BaTiO3 in P4mm (tetragonal perovskite structure, in tension along [100], other stresses relaxed) was studied in DFT (PBEsol) (remark: not checked against measurements; in r2SCAN the structure is unstable, or nearly so, even before it's strained; earlier instabilities weren't tested), where its engineering strain at the peak of the tensile stress–strain curve equals 25 %.
Within CCSD(T)//ωB97X-D3(BJ), the gas-phase dissociative electron attachment e⁻ + B(GeH3)Cl2 → B(GeH3)Cl⁻ + Cl (remark: not checked against measurements; a ground state's spin is unsure) is found to have a thermochemical threshold at 0 K of 3.91 eV.
cyclo[C(C(CH)(CH3))CHCHC(CH2)CHCH] adsorbed on Ru(10-11) was studied in rev-vdW-DF2, where its minimum bond length from adsorbed-species carbon to surface ruthenium equals 2.04 Å and its largest C-C bond length inside the adsorbate equals 1.52 Å.
An O atom (bonded to 1 In and 2 Ga; 3.92 Å from the defect) at an O vacancy holding two H (charge +2; as one H on metal and a hydroxyl; the missing O was bonded to 1 In, 1 Ga and 2 Zn; nearest metals Ga at 1.7 Å, Zn at 2.1 Å, Zn at 2.3 Å, In at 2.8 Å and Ga at 3.5 Å) in amorphous In-Ga-Zn oxide (In:Ga:Zn = 1:3:2) was studied in r2SCAN meta-GGA (remark: not checked against measurements; a learned potential made the glass; without the cell's charged background, about 0.2 eV higher per unit of positive charge; with the core hole its sign may differ), where its initial-state O 1s core-level shift (CLS) from the mean O binding energy in the defect-free film equals 0.33 eV and its change in the atom's initial-state O 1s binding energy on introducing the defect equals 0.49 eV.
Within HSE06//r2SCAN+rVV10, the reaction HCl(g) → HCl(surface, split or whole) on HCl/a-InGaZnO4 (coverage 1.7 nm⁻², clean starting surface) (1.16 nm² cell) (remark: not checked against measurements; a rebuilt layer, which a real surface needn't reach; one patch of a glass that a learned potential made) is found to have a coverage-averaged reaction energy, 0 → this coverage of -2.20 eV and an average ΔE of reaction over the coverage range from 0.9 per nm² to the present coverage of -2.04 eV.
Within RPBE//rev-vdW-DF2, CH2CH2I* on Ni(111) (remark: the same calculation in rev-vdW-DF2 missed its lab check; some starts fell apart, so it may be short-lived) is found to have a formation energy relative to CH4(g), HI(g) and H2(g) of 2.51 eV.
Within scalar-relativistic LDA, a two-atom system of uncharged Ne and Sn in free space (lowest electronic state found, head-on collision, by centre-of-mass energy) (remark: not checked against measurements) is found to have a distance of closest approach at 1000 eV of 0.4968 Å and a distance of closest approach at 3000 eV of 0.3278 Å.
Within RPBE-D3//r2SCAN+rVV10, Hf(NEtMe)4 adsorbed on bare monoclinic HfO2(-111) (coverage 0.76 per nm², intact) (remark: not checked against measurements) is found to have an adsorption energy (negative if bound) of -3.00 eV.
the fcc Cu(111) / 2 atomic planes of bcc Ta(110) / fcc Cu(111) junction (listed from the bottom up, matched at 14:10:14 surface cells, strained by up to 2.1%, each crystal's close-packed rows turned from the last one's by 9° then 9°, the two leads twinned) was studied in r2SCAN meta-GGA (remark: an idealized interface), where its layer spacing where the lower copper meets the tantalum equals 2.32 Å and its shortest Cu-Ta nearest-neighbor distance between the lower Cu slab and the Ta equals 2.53 Å.
the reactant-side complex (gas-phase protolysis, TaF5 + N2H4 → Ta(NH2NH)F4 + HF) (singlet) was studied in ωB97X-D3(BJ), where its distance between the Ta and F atoms whose bond is broken in the reaction equals 1.90 Å, its Ta-F MBO (bond broken on reaction) equals 0.97, its distance between the H and N atoms whose bond is broken in the reaction equals 1.02 Å, its H-N MBO (bond broken on reaction) equals 0.98, its Ta-N bond distance (bond that forms during the reaction) equals 2.30 Å and its Mayer bond order of the Ta–N bond formed in the reaction equals 0.51.
Hydrogen at an interstitial site (H(i)) in alpha-quartz silica in P3_221, No. 154 (net spin 0 μB at charge +1 and 1 μB at charge 0) was studied in r2SCAN meta-GGA (remark: one charge is never the lowest (negative U); this method missed its lab check), where its (+/0) level relative to the valence band maximum equals 4.54 eV and its (+/0) level's depth below the conduction band minimum equals 2.07 eV.
outward migration of hydrogen at the Si-terminated (112) face of tetragonal WSi2 (1.2 H atoms/nm², from its most stable site 2.15 to 4.3 Å deep to that up to 2.15 Å deep) was studied in BEEF-vdW on rescaled rev-vdW-DF2 geometries (remark: not checked against measurements), where its overall energy barrier without zero-point correction equals 0.05 eV.
Within ωB97X-D3(BJ), the first-order saddle point on the gas-phase addition pathway from MoO2Br2 + SiH4 to MoH(O)(SiH3O)Br2 (singlet path) is found to have a d(Si–H) of the breaking bond of 1.71 Å, a MBO of the breaking Si–H bond of 0.40, a Mo-H distance (forming bond) of 1.79 Å, a Mayer bond order of the incipient Mo···H bond of 0.52, a Si-O distance (forming bond) of 1.94 Å and a Mayer bond order of the incipient Si···O bond of 0.56.
A surface Si atom (bonded to 3 Si, and to C of the adsorbate; 0.4 Å below the adsorbate-free surface's top heavy atom) beside intact adsorbed hexafluoroacetylacetone (enol) on p(2×2) asymmetric-dimer reconstruction of clean Si(100) (coverage 0.85 per nm²) was studied in r2SCAN on r2SCAN+rVV10 geometries, where its ground-state Bader charge of Si equals 0.63 e and its final-state partial charge on Si from Bader analysis, including the charge of the core hole equals -0.78 e.
An O atom (bonded to 1 In and 2 Ga; to 2 In and 2 Ga without the defect; 2.62 Å from the defect) at an O vacancy (charge 0; the missing O was bonded to 1 In and 2 Ga; nearest metals Ga at 1.5 Å, In at 1.9 Å, Ga at 2.4 Å, Ga at 2.7 Å and Ga at 3.5 Å) in amorphous ternary oxide containing indium and gallium in a mole ratio of 3 to 1 was studied in HSE06 on r2SCAN geometries (remark: such values missed their lab check; a learned potential made the glass), where its ¹⁷O quadrupole coupling constant (C_Q) equals 5.02 MHz.
Within LAK on r2SCAN geometries, an O atom (bonded to 3 In; 3.26 Å from the defect) at an O vacancy holding two H (charge 0; as two H on metals; the missing O was bonded to 4 In; nearest metals In at 2.0 Å, In at 2.2 Å, In at 2.3 Å, In at 2.6 Å and In at 3.7 Å) in amorphous In2O3 (remark: such values missed their lab check; a learned potential made the glass) is found to have a ¹⁷O quadrupole coupling constant (C_Q) of 4.32 MHz.